{"formula": "clean Ru(0001) surface", "case": "reaction [C4H9S]* + HfCp(OMe)3 → OMe* + [C4H9S]Hf(C5H5)(OMe)2 (HfCp(OMe)3 = (cyclopentadienyl)trimethoxohafnium) at a full inhibitor layer of butanethiol (bound by BuSH → C4H9S* + ½ H2; 5.7 per nm²), less one molecule per cell,, lateral cell area 1.57 nm², under 10 Pa of gas", "xc": "transition-state theory on optB88-vdW//r2SCAN+rVV10", "remark": "not checked against measurements; from a constrained structure, not a true saddle; the separated products may be too high; the true top may be higher; with estimated vibrations", "log10 of the net rate per site in s⁻¹ at 150 °C, for this reaction in the absence of competing ones": -34.7, "log10 of the net rate per site in s⁻¹ at 250 °C, for this reaction in the absence of competing ones": -29.3, "log10 of the net rate per site in s⁻¹ at 350 °C, for this reaction in the absence of competing ones": -25.5}
{"formula": "a-SiO2 with an OH site density of 4.1 sites/nm²", "case": "reaction W(CO)6 → W(CO)5* + CO at a full inhibitor layer of (dimethylamino)trimethylsilane (bound by SiMe3(NMe2) + H* → SiC3H9* + C2H7N; 2.8 per nm²), lateral cell area 1.45 nm², under 10 Pa of gas", "xc": "transition-state theory on rev-vdW-DF2//r2SCAN+rVV10", "remark": "not checked against measurements; an unconfirmed saddle; one patch of a glass that a learned potential made; the slab has a lower form; with estimated vibrations", "log10 of the net rate per site in s⁻¹ at 150 °C, for this reaction in the absence of competing ones": -23.5, "log10 of the net rate per site in s⁻¹ at 250 °C, for this reaction in the absence of competing ones": -19.1, "log10 of the net rate per site in s⁻¹ at 350 °C, for this reaction in the absence of competing ones": -16.1}
{"formula": "amorphous Si3N4 film surface with NH2 and NH site densities of 4.3 and 4.3 nm⁻², respectively", "case": "reaction N-H* + HfCp(NMe2)3 → N-Hf(C5H5)(NMe2)2* + HNMe2 (HfCp(NMe2)3 = (cyclopentadienyl)tris(dimethylamido)hafnium) at a full inhibitor layer of benzotriazole (bound by benzotriazole + NH2* → C6H4N3* + NH3; 3.4 per nm²), lateral cell area 1.16 nm², under 10 Pa of gas", "xc": "transition-state theory on r2SCAN+rVV10", "remark": "not checked against measurements; from a constrained structure, not a true saddle; its edge-sharing tetrahedra may be unusually reactive; one patch of a glass that a learned potential made; the final products' energy is unknown; the slab has a lower form; with estimated vibrations", "log10 of the net rate per site in s⁻¹ at 150 °C, for this reaction in the absence of competing ones": -60.9, "log10 of the net rate per site in s⁻¹ at 250 °C, for this reaction in the absence of competing ones": -50.1, "log10 of the net rate per site in s⁻¹ at 350 °C, for this reaction in the absence of competing ones": -42.7}
{"formula": "clean W(110) surface", "case": "reaction Mo(CO)6 → Mo(CO)5* + CO* at a full inhibitor layer of acetylacetone (enol) (bound by Hacac → C5H7O2* + ½ H2; 2.7 per nm²), less one molecule per cell,, lateral cell area 1.48 nm², under 10 Pa of gas", "xc": "transition-state theory on optB88-vdW//r2SCAN+rVV10", "remark": "not checked against measurements; the product can fall back, so it assumes a further step that takes 1 s; with estimated vibrations", "log10 of the net rate per site in s⁻¹ at 150 °C, for this reaction in the absence of competing ones": -5.0, "log10 of the net rate per site in s⁻¹ at 250 °C, for this reaction in the absence of competing ones": -4.0, "log10 of the net rate per site in s⁻¹ at 350 °C, for this reaction in the absence of competing ones": -3.4}